First-principles data

Ga₂SbS₄ (100) surface (space group I4/m, No. 87), 14.4 Å slab by r2SCAN -> mean nearest-neighbor separation 2.319 Å, film thickness measured between the outermost atomic centers 13.59 Å, minimum distance between any two atoms 2.234 Å
TiSnSe₄ (space group C2/m, No. 12), free-standing 2D crystal, thickness 1 layer by rVV10 -> formation energy from the elements -0.54 eV per atom
Zr2Mo3Si4 (space group P21/c), neutral Ar interstitial, 36-atom cell by r2SCAN -> mean density of states in a window of roughly ±0.4 eV centred on EF 0.518 states/eV per atom
BaSbH (space group P1), Si substituting for Sb (7-fold site), 1 in 12 by AM05 (remark: doubtful) -> total magnetization of the cell 0.467 Bohr magnetons, largest single-site spin moment (m_max) 0.184 Bohr magnetons
ordered Ta₀.₅Nb₀.₅N (space group P-3m1, No. 164), neutral missing tantalum atom, 36-site supercell by r2SCAN -> mean outward NN displacement Δr around the defect 0.088 Å, maximum host-atom displacement 0.170 Å
Sr₂Pd (100) surface (space group I4/mcm, No. 140), 3.7 Å slab by PBEsol -> mean density of states in a window of roughly ±0.2 eV centred on EF 0.759 states/eV per atom
LaCo₂ (space group P6/mmm, No. 191) by PBEsol+DMFT -> highest long-lived on-site d-electron moment in the paramagnetic (PM) phase 0.520 Bohr magnetons, highest instantaneous on-site magnetic moment of the d electrons 1.517 Bohr magnetons
Rh₂AgGa₂ (space group P4/mbm, No. 127), neutral rhodium on the silver site, 30-site supercell by r2SCAN -> mean density of states in a window of roughly ±0.4 eV centred on EF 0.418 states/eV per atom
IrRhGe₄ (010) surface (space group I4₁/amd, No. 141), 8.3 Å slab by r2SCAN -> mean density of states in a window of roughly ±0.2 eV centred on EF 0.480 states/eV per atom
Mg₂Pd₄AuBi (11-20) surface (space group R-3m, No. 166), 6.8 Å slab by HSE06 -> mean density of states in a window of roughly ±0.2 eV centred on EF 0.468 states/eV per atom
Pd2Au5Zn (space group Pbam), Li substituting for Au (site 2 of 3), 5% Li by HSE06 -> mean density of states in a window of roughly ±0.4 eV centred on EF 0.213 states/eV per atom
TiRuAgAl (space group I-4m2), (100) surface, 5.6 Å film by PBEsol -> mean density of states in a window of roughly ±0.2 eV centred on EF 0.816 states/eV per atom
ordered Zn₀.₅Hg₀.₅Se₀.₅Te₀.₅ (space group C2, No. 5) by PBEsol -> Hg₂SeTe–Zn₂SeTe mixing energy (I-42m endmembers as reference) 8.411 meV per atom
IrPd₃As₈ (0001) surface (space group R-3, No. 148), 10.4 Å slab by r2SCAN -> surface energy per unit area 1.33 J/m2
Ca₃PtGa₃Sn₂ (10-10) surface (space group P-62m, No. 189), 6.2 Å slab by r2SCAN -> mean nearest-neighbor separation 2.807 Å, film thickness measured between the outermost atomic centers 5.024 Å, minimum distance between any two atoms 2.662 Å
BaSrZnP₂ (space group Cmc2₁, No. 36) by PBEsol -> cell volume per atom 25.9 Å^3/atom